Task: estimate the DFT-PBE result for the (100) face of HfGeO₄ (hafnium germanate) [I4̄m2] (7.7 Å thick film) (remark: doubtful: it includes the strain energy of another functional's geometry).
Answer: surface energy 0.88 J/m2

Task: estimate the DFT-r2SCAN result for CaAsP2 [C2/m].
Answer: volume 21.3 Å³/atom

Task: estimate the DFT-PBEsol result for Ge2 Pb8 Si1 Sn1 [I4/mmm] (remark: doubtful: it includes the strain energy of another functional's geometry).
Answer: formation energy 0.19 eV/atom

Q: What does DFT (LDA) give for a (110)-oriented film of CdSe (cadmium(II) selenide) (film thickness ~9 Å)?
A: The ionization energy is 5.93 eV.

Q: What does rVV10 give for a 2D form of 3R-molybdenum(IV) selenide (2-layer slab) (remark: doubtful)?
A: The electron affinity is 4.10 eV.

Q: What does DFT-r2SCAN give for a 2D form of ordered W₀.₅Mo₀.₅O₃ [Amm2] (2-layer slab) (remark: doubtful: so small a gap may close between the k-points)?
A: The calculated band gap is 0.03 eV.

Q: What does DFT-PBE give for the (100) tetragonal zirconium(IV) oxide surface (10.8 Å thick film)?
A: The ionization energy is 5.76 eV.

Q: What does PBEsol+D3(BJ) give for the (100) face of ZnO (zinc monoxide) [P4₂/mnm] (5.5 Å thick film)?
A: The ionization energy is 5.54 eV.
In experiments on ZnO (P63mc), the ionisation energy is 7.82 eV (photothreshold).